r2SCAN molecular dynamics gives the recoil ejection of SiF from the surface of initially bare Si(100), with buckled dimers (p(2×2)), then modified (added HF: 1.7 per nm²) (kick along the outward normal to the group SiF as a whole, which has 3 Si-Si bonds to the surface and whose Si lies 1.50 Å below the highest atom, 1.18 nm² cell at 0 K, one trajectory after a recoil of 8.453 eV) a SiF displacement along the outward normal at t = 8.8 fs of 0.51 Å, a SiF displacement along the outward normal at t = 19.3 fs of 1.05 Å, a SiF displacement along the outward normal at t = 31.3 fs of 1.55 Å, a SiF displacement along the outward normal at t = 44.8 fs of 2.02 Å, a SiF displacement along the outward normal at t = 61.3 fs of 2.53 Å and a SiF displacement along the outward normal at t = 79.3 fs of 3.02 Å.